Calculated properties

With r2SCAN+rVV10, we obtain for the etch step (*Ge)(*GeH)2GeH + HF(g) + H2O(g) → (*Ge)(*GeH)GeHF + *GeH2 + H2O(g) (HF breaking the Ge-Ge chain bond, with H2O as the proton's relay) on Ge(110) with a monolayer of H (one on each outermost Ge atom) (A_cell = 1.36 nm²) a Ge-F distance at the transition state (a bond that the reaction forms) of 1.91 Å, a O-H distance at the transition state (a bond that the reaction forms) of 1.07 Å, a Ge-H distance at the transition state (a bond that the reaction forms) of 2.05 Å, a F-H distance at the transition state (a bond that the reaction breaks) of 1.34 Å, a O-H distance at the transition state (a bond that the reaction breaks) of 1.07 Å and a Ge-Ge distance at the transition state (a bond that the reaction breaks) of 3.26 Å.

Calculations on the etch step (*Ge)2(*SiF)GeF + F(g) → (*Ge)2GeF2 + *SiF• (F• breaking the Ge-Si dimer bond, from the Ge side) on Si0.5Ge0.5(100)-(2×1), with one F on each dimer atom (1.22 nm² cell) with r2SCAN+rVV10 (remark: its electronic state is in doubt; one random arrangement of the alloy) yield a Ge-F distance at the transition state (a bond that the reaction forms) of 1.75 Å, a Ge-Si distance at the transition state (a bond that the reaction breaks) of 2.73 Å and a lower bound on the transition state's imaginary frequency of 91 cm-1.